Calculated properties

compound	space group	system	functional	remark	result
Sc2Ni3Zn	P63/mmc	(10-10) surface, 8.6 Å film	HSE06	-	calculated energy gap 0.00 eV
Mg2BrI3	Pm	-	rVV10	-	lowest zone-center optical phonon frequency (negative if imaginary) 61.20 cm-1
MgLa2NbO6	R-3	-	HSE06	-	density of states within about 0.4 eV of the Fermi energy 0.244 states/eV per atom
intermetallic Sc8RuCu2(110) surface	#12	13.4 Å thick film	optB86b-vdW	doubtful: it includes the strain energy of another functional's geometry	surface energy per unit area 1.62 J/m^2
ScPd5As (scandium palladium arsenide)	#123	Si at the As position (Si_As), 1 of 4 replaced	optB88-vdW	doubtful: it includes the strain energy of another functional's geometry	substitution energy -0.93 eV
Nb24Te7Br	#47	middle pair	r2SCAN+SOC	-	density of states within about 0.4 eV of the Fermi energy 0.527 states/eV per atom
LaAgOSe	P4/nmm	neutral H interstitial, 32-atom cell, from the pure elements	r2SCAN+rVV10	-	energy of formation 2.25 eV
AgGaP2S6	C2	sheet, 2 layers	N12-SX	-	calculated direct gap E_g,dir 2.552 eV
ScSbTe	I4/mmm	neutral N interstitial, 30-atom cell, from the pure elements	r2SCAN+D3(BJ)-ATM+SOC	doubtful: it includes the strain energy of another functional's geometry	energy of formation 1.37 eV
La3LuW6O24 (lanthanum lutetium tungsten oxide)	#1	-	HSE06	doubtful: it includes the strain energy of another functional's geometry	mixing enthalpy with respect to C2/c La2W3O12 and C2/c Lu2W3O12 6.912 meV/atom
MoRu2Si (molybdenum ruthenium silicide)	#123	-	HSE06	doubtful: it includes the strain energy of another functional's geometry	E_form -0.47 eV atom⁻¹
MgAuZn2	I4/mmm	(100) surface, 6.0 Å film	r2SCAN	-	surface energy per unit area 1.09 J/m^2
Cd2ZnTe3 (cadmium zinc telluride)	#5	(100) surface plane, 20.2 Å thick film	HISS+SOC	-	E_vac − E_CBM 3.70 eV
Zr2MoGe2 (zirconium molybdenum germanide)	#127	(100) surface plane, 6.8 Å thick film	HSE06	-	calculated energy gap 0.00 eV
VTiTaO6 (vanadium titanium tantalum oxide)	#102	neutral Ti antisite on the vanadium site (Ti_V), supercell size: 36 atoms	r2SCAN	-	mean outward displacement of first-shell atoms from the defect site -0.042 Å; largest atomic shift in the host crystal 0.085 Å
Y8ZnAs3Te4	R-3m	Si substituting for As, 1 in 6	LDA	doubtful: it includes the strain energy of another functional's geometry	substitution energy 1.73 eV